Compound  Space group  System  Method  Remark  Result
MgAgCl3  No. 148  +3% biaxial strain in the (0001) plane  r2SCAN meta-GGA  doubtful: the cell's symmetry or starting geometry may have kept it from a lower structure  average distance from each atom to its closest neighbor 2.530 Å; minimum distance from Cl to its nearest neighbors 2.529 Å; longest Cl bond length in the first coordination shell 2.537 Å
AgZnAlS3  Cm  on the lattice of AgZnGaS3  HSE06 hybrid DFT  -  average distance from each atom to its closest neighbor 2.314 Å; ⟨d⟩ from the Al site to its 4 NNs 2.281 Å
Ag3Al  Pmm2  on the lattice of Ag3In  r2SCAN meta-GGA  -  average distance from each atom to its closest neighbor 2.875 Å; ⟨d⟩ from the Al site to its 12 NNs 2.972 Å
Ag2ZnGeS2Te2  No. 42  on the lattice of Ag2ZnSnS2Te2  r2SCAN meta-GGA  -  average distance from each atom to its closest neighbor 2.480 Å; ⟨d⟩ from the Ge site to its 4 NNs 2.469 Å
Au4Al2Sn3BiSb2  No. 121  on the lattice of Au4In2Sn3BiSb2  r2SCAN meta-GGA  -  average distance from each atom to its closest neighbor 2.870 Å; ⟨d⟩ from the Al site to its 4 NNs 2.756 Å
CaSc2SnO6  No. 146  on the lattice of CaY2SnO6  r2SCAN meta-GGA  -  average distance from each atom to its closest neighbor 2.145 Å; ⟨d⟩ from the Sc site to its 6 NNs 2.220 Å
LaYBi2  No. 166  +1% biaxial strain in the (10-10) plane, other dimensions held  r2SCAN meta-GGA  -  average distance from each atom to its closest neighbor 3.230 Å; minimum distance from La to its nearest neighbors 3.314 Å; longest La bond length in the first coordination shell 3.329 Å
CdSnZn2Te4  No. 12  +3% biaxial strain in the (010) plane, other dimensions held  r2SCAN meta-GGA  -  average distance from each atom to its closest neighbor 2.958 Å; minimum distance from Sn to its nearest neighbors 3.147 Å; longest Sn bond length in the first coordination shell 3.156 Å
TaWS3Te  No. 156  +3% uniaxial strain along [1-100], other dimensions held  r2SCAN+D3(BJ)  -  average distance from each atom to its closest neighbor 2.496 Å; minimum distance from Ta to its nearest neighbors 2.473 Å; longest Ta bond length in the first coordination shell 2.500 Å
ZrGe2  No. 70  on the lattice of TaGe2  r2SCAN meta-GGA  -  average distance from each atom to its closest neighbor 2.621 Å; ⟨d⟩ from the Zr site to its 14 NNs 2.967 Å
zinc-blende ZnTe  -  +6.75% shear strain between [001] and [110]  r2SCAN meta-GGA  -  average distance from each atom to its closest neighbor 2.620 Å; minimum distance from Te to its nearest neighbors 2.620 Å; longest Te bond length in the first coordination shell 2.681 Å
BaGaN  No. 129  on the lattice of SrGaN  GGA-PBEsol  -  average distance from each atom to its closest neighbor 2.108 Å; ⟨d⟩ from the Ba site to its 5 NNs 2.690 Å
SrZn2GaSi  No. 107  +2.4% uniaxial strain along [100], other dimensions held  r2SCAN meta-GGA  -  average distance from each atom to its closest neighbor 2.684 Å; minimum distance from Ga to its nearest neighbors 2.492 Å; longest Ga bond length in the first coordination shell 2.614 Å
PtCu2  P-62m  on the lattice of NiCu2  r2SCAN meta-GGA  -  average distance from each atom to its closest neighbor 2.413 Å; ⟨d⟩ from the Pt site to its 11 NNs 2.467 Å
Y3Ru2Cd  P4/mmm  on the lattice of Y3Ru2In  GGA-PBEsol  -  average distance from each atom to its closest neighbor 2.956 Å; ⟨d⟩ from the Cd site to its 14 NNs 3.350 Å
SrCaCdS3  No. 15  on the lattice of SrCaMgS3  GGA-PBEsol  -  average distance from each atom to its closest neighbor 2.736 Å; ⟨d⟩ from the Cd site to its 6 NNs 2.755 Å